DFT (r2SCAN) predicts that CoNi3 (R-3m) (remark: doubtful: it includes the strain energy of another functional's geometry) has a ΔE$_{f}$ of 0.0 eV per atom.

PET-OMAD-S (machine-learned potential) gives BaGe (P63/mmc) (started as NiAs type) a ΔE$_{f}$ of -0.1 eV per atom.

DFT (PBE) gives Ge$_{3}$N$_{4}$ (No. 220) a ΔE$_{f}$ of 0.1 eV per atom. When Ge3N4 (phase not stated) is measured, the formation enthalpy is -67 kJ/mol (298 K).

DFT (PBE) gives CaOsO2S (P4/mmm) a ΔE$_{f}$ of -1.2 eV per atom.

PBE+U gives BaGdAuSe3 (Cmcm) a ΔE$_{f}$ of -1.7 eV per atom.

PET-OMAD-S (machine-learned potential) gives the tungsten molybdenum nitride W$_{2}$MoN$_{3}$ (No. 44) (Imm2 order with 50% unlike pairs) a ΔE$_{f}$ of -0.4 eV per atom.

WC predicts that Li2TaNbO6 (R-3) (remark: doubtful: it includes the strain energy of another functional's geometry) has a ΔE$_{f}$ of -2.7 eV per atom.

DFT-LDA predicts that ordered In$_{1.5}$Al$_{0.5}$O$_{3}$ (No. 148) (R3 order with 12% unlike pairs) (remark: doubtful: it includes the strain energy of another functional's geometry) has a ΔE$_{f}$ of -2.1 eV per atom.

SevenNet-0 (machine-learned potential) predicts that Al$_2$Pd$_2$Sm (I4/mmm) (remark: doubtful: it relaxed to a cell whose proportions differ from the given one's by over 8%) has a ΔE$_{f}$ of -0.9 eV per atom.

DFT (PBEsol) predicts that ScInAl2O6 (R3) has a ΔE$_{f}$ of -2.8 eV per atom.

DFT (r2SCAN) predicts that ZnGeTe$_{2}$ (No. 123) has a ΔE$_{f}$ of -0.1 eV per atom.

PET-OMat-S (machine-learned potential) gives the aluminum tungsten nitride AlWN$_{2}$ (No. 164) a ΔE$_{f}$ of -0.7 eV per atom.

DFT-LDA gives Mn6CuZnN2 (P4/mmm) a ΔE$_{f}$ of -0.3 eV per atom.

MS2 gives Ga2NP (P3m1) (P3m1 order with 38% unlike pairs) (remark: doubtful: it includes the strain energy of another functional's geometry) a ΔE$_{f}$ of -0.2 eV per atom.

BLYP gives the strontium zirconium tin oxide Sr$_{2}$ZrSnO$_{6}$ (No. 99) a ΔE$_{f}$ of -2.9 eV per atom.

MACE-MPA-0 (machine-learned potential) gives double perovskite LiSr$_{2}$ReO$_{6}$ (No. 225) a ΔE$_{f}$ of -2.5 eV per atom.